DFT results

[DFT (r2SCAN)] Ta₅Ba₂O₉ (space group P4/mmm), neutral Ta vacancy defect (6-fold site), 32-site supercell: mean radial shift ⟨Δr⟩ of the defect's first neighbours (negative if inward) = 0.157 angstrom, maximum host-atom displacement = 0.350 angstrom